1. 1T-NbSe2: PBE+D3(BJ) lowest optical phonon frequency at Γ (imaginary shown as negative) 150.9 cm^-1
2. ZrSiS (No. 129): DFT-LDA lowest optical phonon frequency at Γ (imaginary shown as negative) 135.9 cm^-1